First-principles data

formula	space group	system	theory	remark	result
Al3AgNi2	P3m1	(11-20) surface, 6.9-Å-thick slab	LDA	doubtful: it includes the strain energy of another functional's geometry	E_surf 1.6 J/m2
SnRh8	I4/mmm	-	PET-OMat-S (machine-learned potential)	without LO-TO splitting	ω_max(Γ) 205 cm^-1
La3GeS2	Immm	-	PBEsol	-	compression modulus 75 GPa
AlTi2O5	Cmcm	(0 0 1) surface, 19.3-Å-thick slab	PBEsol	-	computed band gap Eg 0.0 eV
antiferrodistortive strontium titanate	-	As substitutional on Ti (As_{Ti}), substituted fraction x = 1/8	LDA	doubtful: it includes the strain energy of another functional's geometry	substitution energy 6.4 eV
AlZrHf4	P-6	-	PBEsol	-	ΔHf -0.1 eV atom⁻¹
LaCoGe2	-	(001) film, about 8 Å thick	PBEsol	-	near-Fermi-level density of states (DOS, window half-width ≈ 0.2 eV) 0.859 states/eV per atom
Pd8InAl2	P-1	neutral Pd vacancy (next to 1 Al, 2 In and 9 Pd), 33-atom cell	HSE06	-	near-Fermi-level density of states (DOS, window half-width ≈ 0.4 eV) 0.292 states/eV per atom